DFT results

1. orthorhombic Cd3Se2Te (Cmc2_1, no. 36), neutral Se antisite on the Cd site (next to 3 Se and 1 Te), 36-atom cell, chemical potentials of the pure elements: PET-OMAD-S (machine-learned potential) defect formation enthalpy ΔHf 2.39 eV
2. trigonal intermetallic IrAl (P3m1, no. 156), neutral Al vacancy (site 3 of 4), (0001) biaxial strain ε = -3%, 32-atom cell, Al-rich limit: PBE defect formation enthalpy ΔHf 1.32 eV
3. monoclinic gallium aluminum nitride GaAlN2 (Cm, no. 8), neutral Al vacancy (site 1 of 2), biaxial ε∥ = -3.6% in (100) ({0001} in hexagonal indices), 32 atoms/cell, μi from the pure elements: PBE defect formation enthalpy ΔHf 8.82 eV
4. trigonal Al2InAs2P (P3m1, no. 156), neutral P antisite on the As site (next to 3 Al and 1 In), 54-atom cell, chemical potentials of the pure elements: r2SCAN+D3(BJ) (remark: doubtful: it includes the strain energy of another functional's geometry) defect formation enthalpy ΔHf -0.07 eV
5. Sr2TiO4 (Fmmm), neutral Ti vacancy, under -2% of biaxial strain in the (110) plane (on the ordered crystal's own axes), 35-atom cell, from the pure elements: SCAN (remark: doubtful: it includes the strain energy of another functional's geometry) defect formation enthalpy ΔHf 15.62 eV
6. B2 CdAg, neutral Cd vacancy, supercell of 32 atoms, under silver-rich conditions: r²SCAN defect formation enthalpy ΔHf 0.89 eV
7. tetragonal ScGe2NbO8 (I-4, no. 82), neutral Nb antisite on the Ge site (site 1 of 2), 24-atom cell, chemical potentials of the pure elements: MACE-MPA-0 (machine-learned potential) defect formation enthalpy ΔHf -3.01 eV
8. trigonal Ti2Hf3Se6Te4 (P3m1, no. 156), neutral Hf vacancy (site 3 of 3), 45-atom cell, chemical potentials of the pure elements: PET-OMat-S (machine-learned potential) (remark: doubtful: it includes the strain energy of another functional's geometry) defect formation enthalpy ΔHf 4.00 eV
9. trigonal W4SSe7 (P3m1, no. 156), neutral S antisite on the W site (site 1 of 4), 36-atom cell, chemical potentials of the pure elements: SevenNet-0 (machine-learned potential) (remark: doubtful: it includes the strain energy of another functional's geometry) defect formation enthalpy ΔHf 4.11 eV
10. monoclinic Al2Ga2P3As (Pm, no. 6), neutral native As interstitial, 32-atom cell, chemical potentials of the pure elements: PBE+D3 (remark: doubtful: it includes the strain energy of another functional's geometry) defect formation enthalpy ΔHf 4.18 eV
11. monoclinic BiSb3Se3Te3 (Pm, no. 6), neutral Se antisite on the Te site (next to 2 Bi and 1 Sb), 40-atom cell, chemical potentials of the pure elements: PBE+D3(BJ) defect formation enthalpy ΔHf -0.23 eV
12. trigonal HfSiC2 (P3m1, no. 156), neutral Si antisite on the Hf site (site 2 of 3), 36-atom cell, chemical potentials of the pure elements: r²SCAN defect formation enthalpy ΔHf 0.70 eV
13. RbBe2BO3F2 (R32), neutral Be vacancy, 36-atom cell, from the pure elements: r2SCAN+D3(BJ) defect formation enthalpy ΔHf 10.95 eV
14. trigonal chromic chloride (CrCl3) (P3_212, no. 153), neutral Cl vacancy (site 2 of 3), supercell of 24 atoms, under chlorine-rich conditions: rev-vdW-DF2 defect formation enthalpy ΔHf 2.74 eV
15. cubic strontium titanium trioxide, neutral Ti antisite on the Sr site, 40-atom cell, chemical potentials of the pure elements: RPBE (remark: doubtful: it includes the strain energy of another functional's geometry) defect formation enthalpy ΔHf 4.15 eV
16. InGaS3 (R32), neutral Ga-on-In antisite, 30-atom cell, from the pure elements: PBEsol defect formation enthalpy ΔHf 0.04 eV